Within r²SCAN, Ti migration by the vacancy mechanism in Ta2AlC (space group P63/mmc) (starting from Ti on Al's site and a vacancy of Al, whose lowest pair has Ti moved to Ta's site) is found to have a magnetic moment of Ti (at the transition state) of 0.56 μB, a relaxation volume (at the transition state) of 3.3 Å³, a shortest Ti-Al distance (at the transition state) of 2.61 Å and a shortest Ti-Ta distance (at the transition state) of 2.63 Å.